DFT results

| Crystal | Symmetry | Case | Theory | Result |
|---|---|---|---|---|
| ZrSnPtS6 | P3m1 | - | PET-MAD-S 1.6+D3(BJ) (machine-learned potential) | lowest optical phonon at the zone centre (negative if imaginary) 27.93 cm⁻¹ |
| RbLaSnBr<sub>6</sub> | P312 | +2% biaxial strain in (11-20), no Poisson relaxation | r2SCAN | lowest optical phonon at the zone centre (negative if imaginary) 16.01 cm⁻¹; mean electronic relative permittivity 3.098; long-wavelength refractive index (mean over directions) 1.760 |
| RuO4 | I-42m | at 3 GPa | rVV10 | lowest optical phonon at the zone centre (negative if imaginary) 135.4 cm⁻¹ |
| Pt<sub>2</sub>Cu<sub>5</sub>Ni | I4/mmm | biaxial ε<sub>∥</sub> = +1%, (100) plane | PET-OMAD-S (machine-learned potential) | lowest optical phonon at the zone centre (negative if imaginary) 59.08 cm⁻¹ |
| ZrRuFeSn | F-43m | - | MACE-MPA-0 (machine-learned potential) | lowest optical phonon at the zone centre (negative if imaginary) 186.3 cm⁻¹ |
| LaCuAl<sub>2</sub>Ga | I4mm | biaxial ε<sub>∥</sub> = -3%, (001) plane | MACE-MPA-0 (machine-learned potential) | lowest optical phonon at the zone centre (negative if imaginary) 109.9 cm⁻¹ |
| K<sub>2</sub>TaNb<sub>5</sub>O<sub>16</sub> | P1 | - | r2SCAN | lowest optical phonon at the zone centre (negative if imaginary) 66.58 cm⁻¹; mean electronic relative permittivity 4.789; long-wavelength refractive index (mean over directions) 2.188 |
| Ca<sub>3</sub>ZnO<sub>4</sub> | Pm | - | r2SCAN | lowest optical phonon at the zone centre (negative if imaginary) 65.06 cm⁻¹; mean electronic relative permittivity 3.453; long-wavelength refractive index (mean over directions) 1.858 |
| Sn<sub>2</sub>TiS<sub>3</sub>Se<sub>3</sub> | P3m1 | at p = 1 GPa | rVV10 | lowest optical phonon at the zone centre (negative if imaginary) 23.80 cm⁻¹ |
| CaCu<sub>2</sub>Sn | R-3m | - | HSE06 | lowest optical phonon at the zone centre (negative if imaginary) 48.16 cm⁻¹ |
| Na<sub>2</sub>CdSnS<sub>4</sub> | I-4 | +1.12% [110]/[001] shear strain | PBEsol | lowest optical phonon at the zone centre (negative if imaginary) 67.38 cm⁻¹; mean electronic relative permittivity 4.632; long-wavelength refractive index (mean over directions) 2.152 |
| LuAlWO6 | P312 | - | r2SCAN | lowest optical phonon at the zone centre (negative if imaginary) 121.9 cm⁻¹; mean electronic relative permittivity 4.307; long-wavelength refractive index (mean over directions) 2.075; birefringence (extraordinary less ordinary index) -0.089 |